First-principles data

| Formula | System | Functional | Remark | Core-level Ga 2p3/2 binding energy (from the vacuum level of the adsorbate-free surface, calibrated to one measured line) [eV] |
|---|---|---|---|---|
| OH-terminated amorphous InGaZnO4 (6.9 OH nm⁻²) | surface Ga atom (bonded to 3 O, and to N of the adsorbate; 1.1 Å below the adsorbate-free surface's top heavy atom) beside intact adsorbed SiH2(NEt2)2, adsorbed at a surface density of 0.43 × 10¹⁴ per cm² | PBEsol ΔSCF on r²SCAN+rVV10 geometries | its lab check passed, but had no case like this; one small patch, and a learned potential made the glass; the surface is metastable, as it has a lower form; its calibration, in a metal, may not carry over; at best metastable, as a reacted form is lower; a bond of the surface opens | 1121.99 |